First-principles data

According to r2SCAN+rVV10, a C atom (bonded to 3 H and C; one of 8 alike) of intact adsorbed Hf(OiPr)4 on hydroxylated α-Al2O3 (0001) facet with bridge-bonded OH at a surface concentration of 15.3/nm² (θ = 0.73 nm⁻²) has an internuclear distance of the carbon-hydrogen bond of 1.09 angstrom, a bonded C–C distance of 1.52 angstrom and a height along the surface normal, measured from the adsorbate-free slab's topmost heavy atom of 3.1 angstrom.
According to r2SCAN+rVV10, a C atom (in C16H41HfN4; bonded to 2 H, N and C; one of 8 alike) of reacted Hf(NEt2)4 (turned into C16H41HfN4 (with H from the slab, on O)) on SiO2(101) (α-cristobalite, single SiOH: 4.9 nm⁻²) (θ = 0.61 nm⁻²) (remark: other products may be lower) has an internuclear distance of the carbon-hydrogen bond of 1.10 angstrom, an internuclear distance of the carbon-nitrogen bond of 1.45 angstrom, a bonded C–C distance of 1.52 angstrom and a height along the surface normal, measured from the adsorbate-free slab's topmost heavy atom of 1.9 angstrom.